PBE run on titanium diantimonide, slab cut parallel to the (101) plane, around 11 Å in thickness finished: vacuum work function = 4.0 eV